Simulation summary

In experiments on InSe (phase not stated), the density is 5560 kg/m³. PBEsol gives orthorhombic InSe (Pnnm, No. 58) a length of lattice vector a of 4.465 Å, a cell length b of 11.03 Å, a c lattice constant of 4.120 Å, a density of 6.344 g/cc, an average nearest-neighbour interatomic distance of 2.639 Å and a mean separation ⟨d⟩ between selenium and its 3 closest neighbors of 2.684 Å.
PBE gives the (110) surface of chalcopyrite BeSiN2 (I-42d, No. 122) (t_film = 5.8 Å) an IP of 6.24 eV.
r²SCAN gives a neutral H interstitial defect in tetragonal K2TaNbO6 (P4/mmm, No. 123) (40-atom supercell, elemental reference states) (remark: doubtful) an energy of formation of 3.44 eV.
Experiment gives bulk Sb2Se3 (Pnma) a band gap of 1.2 eV (300 K). HSE03 gives a sheet of Sb2Se3 (Pnma) (3 layers) a calculated band gap of 1.09 eV.